With optB88-vdW//r2SCAN+rVV10, we obtain for the reaction [C4H9S]* + HfCp(OMe)3 → OMe* + [C4H9S]Hf(C5H5)(OMe)2 (HfCp(OMe)3 = (cyclopentadienyl)trimethoxohafnium) at a full inhibitor layer of butanethiol (bound by BuSH + OH* → C4H9S* + H2O; 3.3 per nm²) on amorphous HfO2 with 6.7 OH/nm² (1.19 nm² surface unit cell) (remark: not checked against measurements; one patch of a glass that a learned potential made) a reaction energy (from the separated reactants to the separated products) of 0.14 eV.